DFT results

## ordered In$_{0.5}$Al$_{0.5}$Te in Pmn2$_1$
r2SCAN+rVV10 results
min ω$_{opt}$(Γ): 37 cm^-1
frequency of the highest optical mode at the Γ point (LO–TO splitting included): 332 cm^-1